formula, symmetry, case, theory, remark, result
Ca₂AgGa₆Sn, "P4̄m2, tetragonal", "neutral Ag on the Ca site, 30-atom supercell", DFT-r2SCAN, -, density of states within about 0.4 eV of the Fermi level 0.235 states/eV per atom
Ir₂AuSi₂, "I4/mmm, tetragonal", -, DFT (LDA), -, density of states within about 0.4 eV of the Fermi level 0.205 states/eV per atom
SnSeTe (110) surface, "C2/m, monoclinic", slab thickness = 3.8 Å, DFT-PBEsol, -, mean distance to the nearest neighbour 2.638 Å; distance between the film's outermost nuclei 3.730 Å; shortest distance between two atoms 2.566 Å
VTi₃C₃N, "R3m, rhombohedral", "neutral C on the N site, 32-atom cell, chemical potentials of the pure elements", DFT-HSE06, doubtful: it includes the strain energy of another functional's geometry, formation energy 1.56 eV
Sr₂Sc₂Bi₂S (100) surface, "I4/mmm, tetragonal", slab thickness = 7.3 Å, HISS, doubtful: it includes the strain energy of another functional's geometry, surface energy 0.59 J/m2
PbClI, P4/nmm, "(100) surface, 9.5 Å film", DFT-r2SCAN, -, calculated smallest direct gap 3.036 eV
Mn₂CuAs₂O₈, "P1̄, triclinic", -, DFT-HSE06, doubtful, calculated widest gap near the Fermi level 2.347 eV
Ag₆NiRh₂Au₃, "Cmmm, orthorhombic", -, DFT-r2SCAN, -, density of states within about 0.4 eV of the Fermi level 0.640 states/eV per atom; spin polarisation near the Fermi level -46.50 %; shear modulus (Hill average) 32.60 GPa; Young's modulus (Hill average) 90.50 GPa; largest spin moment on one atom 0.987 μB; energy of mixing from Ag2NiAu and Ag2RhAu in the P4/mmm structure 2.911 meV/atom